Calculated properties

OH-terminated m-HfO₂(1̄11) (terminal OH: 2.3 nm⁻², bridging OH: 2.3 nm⁻²), surface Hf atom (bonded to 7 O, and to F of the adsorbate; 1.9 Å below the adsorbate-free surface's top heavy atom) beside reacted ClF3 (split into ClF2 (on Hf) and F (on Hf)), areal coverage of 0.76 per square nanometer | HSE06 ΔSCF on r2SCAN+rVV10 geometries (remark: its lab check passed, but had no case like this; other products may be lower; less sure for a transition metal in a compound) | ΔBE(Hf 4f7/2) vs. the substrate peak 0.67 eV